indium selenide bromide (R3m)
functional: HSE06+D3
magnetization M: 0.00 μ_B/atom

BaIrSb2 (Cmcm), (110) surface plane
functional: r2SCAN meta-GGA
work function Φ: 2.76 eV

yttrium trifluoride (P-3c1), (10-11) surface plane
functional: r2SCAN meta-GGA
surface energy γ: 0.83 J/m²

Ca4MgIr2ICl (I4/mcm)
functional: r2SCAN meta-GGA
remark: the magnetic order is undecided
highest magnetic moment on any atom: 0.18 μ_B
magnetisation μ_0M: 0.02 T
absolute spin polarisation at the Fermi level: 33 %
E(lowest non-FM order) − E(FM): 0.0 meV per magnetic atom